{"formula": "Sc3C4", "sg": "P2/c", "case": "(010) surface", "xc": "DFT (r2SCAN)", "surface energy [J/m2]": 1.45}
{"formula": "RbCs3Te3S3 (2-10) surface", "sg": "#1", "xc": "r²SCAN+rVV10", "surface energy [J/m2]": 0.30}
{"formula": "Au4Pt (0001) surface", "sg": "#166", "xc": "DFT (r2SCAN)", "surface energy [J/m2]": 0.87}
{"formula": "Hf2O", "sg": "Pnnm", "case": "(120) surface", "xc": "DFT (r2SCAN)", "surface energy [J/m2]": 1.93}
{"formula": "YBC5", "sg": "Amm2", "case": "(100) surface", "xc": "DFT (r2SCAN)", "surface energy [J/m2]": 1.27}
{"formula": "ScY3O6 (0001) surface", "sg": "#148", "xc": "DFT (r2SCAN)", "surface energy [J/m2]": 1.42}
{"formula": "CaCuNiO4", "sg": "Pnma", "case": "(201) surface", "xc": "DFT (r2SCAN)", "surface energy [J/m2]": 1.39}
{"formula": "PdSi64", "sg": "P-43m", "case": "(110) surface", "xc": "DFT (r2SCAN)", "remark": "may be polar", "surface energy [J/m2]": 1.64}